Simulation summary

PBEsol+D3(BJ) predicts that a neutral nitrogen vacancy (V_N) in Al2NP (R3m) (28-atom cell, chemical potentials of the pure elements) (remark: doubtful: it includes the strain energy of another functional's geometry) has a formation enthalpy of 3.55 eV.
PET-MAD-S 1.6 (machine-learned potential) gives Cs2AgInClF5 (I4mm) a compression modulus of 34 GPa.
PBE+D3(BJ) predicts that Au2In3Sb (R3m) (ε_biaxial = +2%, strain plane (0001) in the ordered-cell basis) (remark: doubtful) has an electronic density of states near the Fermi level (within about 0.4 eV) of 0.331 states/eV per atom.
PBEsol predicts that the (110) surface of Cu (Fm-3m) (11.3 Å film) has an average nearest-neighbor distance of 2.468 Å, a film thickness (nucleus to nucleus) of 9.883 Å and a minimum nearest-neighbour distance of 2.443 Å.
r2SCAN gives the (001) surface of VNbSe4 (P21/c) (8.6 Å film) (remark: doubtful) a work function of 5.15 eV.
r2SCAN gives the (010) face of CoNiGeSi (P2_1/m) (9.7 Å thick film) (remark: doubtful: it includes the strain energy of another functional's geometry) a surface energy of 1.94 J m⁻².
r2SCAN predicts that a freestanding sheet of TaSeS (remark: doubtful) has an electronic density of states near the Fermi level (within about 0.4 eV) of 0.609 states/eV per atom.
PBE predicts that a slab cut parallel to the (110) plane of TiN (thickness t ≈ 8 Å) has an electronic density of states near the Fermi level (within about 0.2 eV) of 0.511 states/eV per atom.
MACE-MPA-0 (machine-learned potential) gives HfNbO4 (Pmmn) a cell volume per atom of 11.1 Å³/atom.
PBE gives GaAlN2 (P3m1) a cell volume per atom of 11.2 Å³/atom.
PBE gives Zn2SnSiO6 (Cm) a polycrystalline transverse sound velocity of 2.714 km/s and a Debye temperature ΘD from the average sound velocity of 389.9 K.
LDA predicts that oxygen substituting for nitrogen (O_N) (site 4 of 4) in Si2GeN4 (P2_1/m) (site fraction 1/16) has a calculated widest gap in the density of states around EF of 2.197 eV and a calculated HOMO-LUMO gap of 0.107 eV.